Compound	Space group	System	Functional	Remark	Result
NiAlGe	F-43m, No. 216	P = 16 GPa	r²SCAN	-	DOS within ~0.2 eV of E$_F$ 0.303 states/eV per atom; mean Fermi speed 9.619 10⁵ m/s
TaIrSi	F-43m, No. 216	under uniaxial strain of -1.5% in the [111] direction	r²SCAN	-	a-axis length 5.909 Å; calculated density 12.92 g cm⁻³; average nearest-neighbor distance 2.537 Å; shortest bond length from Ta to its first coordination sphere 2.544 Å; longest Ta bond length in the first coordination shell 2.564 Å; strain averaged over the two transverse directions 0.430 %
SrCaSc$_2$P$_2$O$_2$	Pm, No. 6	-	WC	doubtful: it includes the strain energy of another functional's geometry	E$_{form}$ -2.13 eV per atom
Cs$_3$RbAg$_2$Bi$_2$	Pm, No. 6	-	TASK	-	electron band mass 0.39 m₀
In$_2$SSe$_2$	C2/m, No. 12	-	r²SCAN+D3(BJ)	-	calculated smallest direct gap 0.944 eV
MgMn$_2$HgTe$_4$	Pm, No. 6	-	vdW-DF2	not the ground state	largest local spin magnetic moment μ$_{spin}$ 4.659 μB
In$_5$P$_4$Sb	I-4, No. 82	-	PBEsol	-	E$_{form}$ -0.17 eV per atom
CaPtLi$_2$	P4/mmm, No. 123	-	BLYP	-	minimum optical phonon frequency ω$_{min}$ at the Γ point (imaginary modes negative) -47.91 cm⁻¹
CrB-type YSi	Cmcm	+3% biaxial strain in the (100) plane, other dimensions held	HSE06	-	minimum optical phonon frequency ω$_{min}$ at the Γ point (imaginary modes negative) 145.5 cm⁻¹
InAl$_3$Sb$_4$	I-42m, No. 121	(100) in-plane biaxial strain of +2%	r²SCAN	-	c lattice constant 12.78 Å; calculated density 4.519 g cm⁻³; average nearest-neighbor distance 2.711 Å; shortest bond length from In to its first coordination sphere 2.839 Å; longest In bond length in the first coordination shell 2.839 Å; ε$_{zz}$ (z normal to the (100) plane) -1.967 %
AgLaCu	P4/nmm, No. 129	-	HSE06	-	DOS within ~0.2 eV of E$_F$ 0.652 states/eV per atom; shear modulus (VRH average) 19.91 GPa; polycrystalline Young's modulus (Hill) 53.12 GPa; C$_{11}$ 71.13 GPa; C$_{12}$ 37.57 GPa; C$_{13}$ 45.43 GPa
Cd2Zn4S5Se	R3m	-	LDA	-	m$_h$* (harmonic average over directions) 0.333 m₀
NaBaBi	F-43m, No. 216	-	MS2	doubtful	m$_h$* (harmonic average over directions) 0.985 m₀
In$_4$PAsSb$_2$	P-4m2, No. 115	-	r²SCAN	without LO-TO splitting	top zone-centre optical mode 283 cm⁻¹
CsKNb2O6	R3m	-	r²SCAN+D3(BJ)-ATM	-	E$_{form}$ -2.67 eV per atom
Hf$_4$Au$_4$InGa$_3$	P-43m, No. 215	-	MACE-MPA-0 (machine-learned potential)	-	isotropic aggregate V$_S$ 1.690 km s⁻¹; Debye temperature from elastic wave velocities 204.9 K